Calculated properties

| crystal | space group | case | method | remark | ΔE_sub [eV] |
|---|---|---|---|---|---|
| Pd3In7 | Im-3m | As substituting for Pd, 1 in 12 | DFT (PBEsol) | - | 2.1 |
| orthorhombic Sr2CuO3 | Immm | substitutional Si on the Cu site (SiCu), 1-in-5 replacement | DFT (PBEsol) | - | -2.8 |
| orthorhombic Cd2Hg3S3Se2 | Imm2 | substitutional As on the Se site (AsSe) (site 2 of 2), 1-in-6 replacement | DFT-LDA | doubtful: it includes the strain energy of another functional's geometry | 1.6 |
| Bi2Se3O10 | C2/c | Sb substituting for Se (3-fold site), 1 in 6 | HSE06 hybrid DFT | - | 0.0 |
| tetragonal Zr2CoZn | P4/mmm | substitutional Al on the Zn site (AlZn), 1-in-8 replacement | r2SCAN meta-GGA | - | -0.4 |
| Nb2Mn3Pt | R-3m | Au substituting for Pt, 1 in 4 | r²SCAN+SOC | doubtful: it includes the strain energy of another functional's geometry | 1.4 |
| stannite-type Cu2HgSnTe4 | - | substitutional Ru on the Sn site (RuSn), 1-in-4 replacement | r2SCAN meta-GGA | - | 1.3 |
| orthorhombic LaZn2GaGe | Cmme | substitutional Al on the Ge site (AlGe), 1-in-6 replacement | PET-OMat-S (machine-learned potential) | - | 0.2 |
| tetragonal Co2PtTe4 | I4_1/amd | substitutional P on the Te site (PTe), 1-in-16 replacement | DFT (PBEsol) | - | 0.2 |
| monoclinic Y4PtSe2S | P2/m | substitutional Hf on the Y site (HfY) (next to 2 Pt, 1 S and 3 Se), 1-in-16 replacement | r²SCAN+SOC | doubtful: it includes the strain energy of another functional's geometry | 1.4 |
| monoclinic ZnAs2 | P2_1/c | substitutional Au on the Zn site (AuZn) (site 1 of 2), 1-in-16 replacement | HSE06 hybrid DFT | - | 1.3 |
| WSe6ICl6 | P-1 | S substituting for Se (site 3 of 3), 1 in 12 | DFT-LDA | doubtful: it includes the strain energy of another functional's geometry | -0.2 |
| GaAlAs2 | P3m1 | Pb substituting for Ga (site 1 of 3), 1 in 12 | HSE06 hybrid DFT | doubtful: it includes the strain energy of another functional's geometry | 2.1 |
| tetragonal Sr2Au | I4/mcm | substitutional Cu on the Au site (CuAu), 1-in-8 replacement | DFT (PBEsol) | - | 1.7 |
| monoclinic Mg2C3 | C2/m | substitutional Sb on the Mg site (SbMg), 1-in-24 replacement | LAK | doubtful: it includes the strain energy of another functional's geometry | 5.1 |
| Ca2PdCuP2 | P-6m2 | Zr substituting for Ca, 1 in 18 | r2SCAN meta-GGA | doubtful | 0.1 |
| tetragonal Pd6CuSn2 | P4_2/mnm | substitutional In on the Pd site (InPd) (13-fold site), 1-in-24 replacement | r2SCAN meta-GGA | - | 0.8 |
| Mg5GaSn | P4/mmm | Si substituting for Ga, 1 in 8 | AM05 | doubtful: it includes the strain energy of another functional's geometry | 0.2 |
| orthorhombic Sr3AsSb | Pmmn | substitutional S on the As site (SAs), 1-in-6 replacement | DFT (PBEsol) | - | -1.0 |
| rhombohedral Ti3InN | R-3m | substitutional Ag on the Ti site (AgTi), 1-in-21 replacement | DFT-LDA | doubtful: it includes the strain energy of another functional's geometry | 2.4 |
| rhombohedral TiCuAl2 | R-3m | substitutional Ni on the Cu site (NiCu) (next to 6 Cu and 6 Ti), 1-in-8 replacement | r2SCAN meta-GGA | - | -0.5 |
| monoclinic MnCO3 | P2/c | substitutional B on the C site (BC), 1-in-6 replacement | HSE06 hybrid DFT | not the ground state | -1.4 |
| orthorhombic Pb4SSe2Te | Cmmm | substitutional P on the Se site (PSe), 1-in-8 replacement | r2SCAN meta-GGA | - | 2.1 |
| rhombohedral NaHS | R3m | substitutional P on the S site (PS), 1-in-12 replacement | r2SCAN meta-GGA | - | 2.9 |